Na₃YCl₆ [R3̄], element: Na, temperature: 600, vacancies: 2 by PET-MAD corrected by r2SCAN+rVV10, by classical dynamics (remark: the mean slope of a curved Arrhenius plot) → activation energy of Na's diffusion with 2% of its sites empty, in dynamics under a potential corrected by DFT 0.75 eV
Na₃DyCl₆ [P2₁/c] by PET-OMat corrected by r2SCAN+rVV10, by classical dynamics → activation energy of Na's diffusion with 2% of its sites empty, in dynamics under a potential corrected by DFT 0.47 eV, log10 of Na's tracer diffusion coefficient (or its upper limit) at 600 K with 2% of its sites empty, in dynamics under a potential corrected by DFT -6.91 cm²/s, log ionic conductivity of Na (or its upper limit) at 600 K with 2% of its sites empty -2.33 log₁₀ of S/cm
NaErCl₄ [P2/c], element: Na, temperature: 600, vacancies: 2 by PET-OMat corrected by r2SCAN+rVV10, by classical dynamics → activation energy of Na's diffusion with 2% of its sites empty, in dynamics under a potential corrected by DFT 0.95 eV
Na₃GaF₆ [P2₁/c] by PET-MAD corrected by r2SCAN, by classical dynamics → activation energy of Na's diffusion with 2% of its sites empty, in dynamics under a potential corrected by DFT 0.45 eV
NaDyCl₄ [P2/c], element: Na, temperature: 600, vacancies: 2 by PET-OMat corrected by r2SCAN+rVV10, by classical dynamics → activation energy of Na's diffusion with 2% of its sites empty, in dynamics under a potential corrected by DFT 0.33 eV